Simulation summary

We ran r2SCAN+D4 on rock-salt KCl [Fm-3m] and found that its electron effective mass is 0.45 electron masses. Experiment gives it an electron mass of 0.92 m_e (polaron, cyclotron resonance).
When sinoite (disilicon dinitride oxide) (at 3 GPa) is calculated with PET-OMat-S (machine-learned potential), the mean lattice thermal conductivity at 300 K is 69.50 W/(m K) and the mean lattice thermal conductivity at 300 K with a single isotope of each element is 70.52 W/(m K).
When KTcSe4 [I41/a] is calculated with LAK, the theoretical band gap is 0.2 eV.
When Ti2WAl5 [P4/mmm] is calculated with PBEsol (remark: doubtful), the electron-phonon coupling constant λ is 0.424.